Computed values

Crystal	Symmetry	System	Theory	Remark	Result
hcp Ru	-	diffusion of interstitial C, path: the lowest for long-range travel along one line	RPBE	a rival form or path lies close; the same calculation in PBEsol missed its lab check	pressure derivative of the migration barrier, dE_m/dP 2.3 Å^3; ∂E$_m$/∂ε$_{biax}$ in the (001) plane, tensile strain positive -249 meV/%; strain coefficient of the migration energy under uniaxial tension along [100] -93 meV/%
w-AlN	-	$\mathrm{V_{N}}$-mediated $\mathrm{O_{N}}$ diffusion, path: the lowest for long-range travel within one plane, charge +2	DD-r2SCAN	the pair may not be bound; a rival form or path lies close; not checked against measurements	pressure derivative of the migration barrier, dE_m/dP 2.2 Å^3; ∂E$_m$/∂ε$_{biax}$ in the (001) plane, tensile strain positive -58 meV/%; (∂E$_m$/∂ε)_min over orientations, uniaxial stress along [100], tension positive -71 meV/%; upper limit over orientations of the slope of hopping barrier versus tensile strain, uniaxial loading along [100] 80 meV/%
hexagonal La$_2$O$_3$	P-3m1, trigonal	diffusion of interstitial Sn, path: the lowest for long-range travel within one plane, charge +4	HSE06	a rival form or path lies close; not checked against measurements	pressure derivative of the migration barrier, dE_m/dP 8.3 Å^3; ∂E$_m$/∂ε$_{biax}$ in the (001) plane, tensile strain positive -33 meV/%; (∂E$_m$/∂ε)_min over orientations, uniaxial stress along [100], tension positive -41 meV/%; upper limit over orientations of the slope of hopping barrier versus tensile strain, uniaxial loading along [100] 13 meV/%
diamond (C)	-	diffusion of interstitial O, path: the lowest for long-range travel, charge 0	HSE06	the same calculation in r2SCAN missed its lab check	pressure derivative of the migration barrier, dE_m/dP -0.1 Å^3; lowest slope of migration energy vs. tensile biaxial strain in the (001) plane among hop orientations -195 meV/%; dE_m/dε for in-plane biaxial strain, (001) plane (ε > 0 in tension, max. over orientations) 399 meV/%; (∂E$_m$/∂ε)_min over orientations, uniaxial stress along [110], tension positive -97 meV/%; upper limit over orientations of the slope of hopping barrier versus tensile strain, uniaxial loading along [110] 223 meV/%